Computed values

formula; case; functional; remark; result
single Ge adatom on fully H-passivated 4H-SiC(0001), one H on every outermost Si atom; -; rev-vdW-DF2; "not checked against measurements; the adatom is metastable, as it's lower once it enters or rearranges the surface; it has partly or wholly broken a bond of the surface"; Ead, free-atom reference (negative for exothermic adsorption) -1.604 eV
Mo-site-doped 2H-MoS2 (P63/mmc) with an atomic ratio Fe/(Mo + Fe) of 4.17% (7.7×10²⁰ cm⁻³); bulk, neutral dopants in a periodic supercell, pristine r2SCAN+rVV10 lattice constants, C2v site symmetry, SOC neglected; LAK on r²SCAN+rVV10 geometries; "not checked against measurements; another form is close in energy, and other methods may prefer it"; "magnetic moment per impurity atom 2 μ_B; magnetic moment of the iron atom 1.75 μ_B; magnetic moment on the ligands of Fe -0.13 μ_B"
monoclinic HfO2; (F_{O}–Ba_{Hf}) defect complex, charge 0, spin 1/2, on the O site with 3 Hf at a mean 2.08 Å, about C1 symmetry, nucleus: F with 2 Hf at 2.06 to 2.19 Å and 1 Ba at 2.40 Å, part of the defect, 4.95 Å from the atom with the most spin; r²SCAN on HSE06 geometries; "this charge is never the stable one; in a test radical the isotropic part was over 25% off the all-electron value"; "¹⁹F isotropic hfc constant 0.00 MHz; ¹⁹F dipolar hyperfine coupling T (A∥ = A_iso + 2T) 1.12 MHz"
p(2×2) asymmetric-dimer model of clean Si(100); one impact of a neutral 50 eV Ar atom, 0° incidence, line of flight 1.31 Å from Si located 0.7 Å under the top and 0.90 Å from Si located 1.4 Å under the top, surface temperature 0 K, depths relative to the host's highest atom, below positive; r²SCAN molecular dynamics; one trajectory, not a mean; "kinetic energy of the projectile at t = 24.4 fs 16.05 eV; kinetic energy of the projectile at t = 33.5 fs 4.10 eV; kinetic energy of the projectile at t = 91.1 fs 0.81 eV; kinetic energy of the projectile at t = 193.7 fs 1.22 eV; kinetic energy of the projectile at t = 244.7 fs 1.51 eV; kinetic energy of the projectile at t = 307.7 fs 2.00 eV"